## [Hf(C$_6$H$_5$O)(OH)(H$_2$O)$_6$]²⁺ dissolved in water, dodecahedral, singlet, ligand bound by 1 phenolic O; ligand, in any protonation state: phenolate
B3LYP-D4/C-PCM with no outer waters results
bond length from Hf to the ligand's phenolic O: 2.013 Å
bond length from Hf to hydroxide: 2.011 Å
shortest bond length from Hf to water: 2.278 Å
longest bond length from Hf to water: 2.372 Å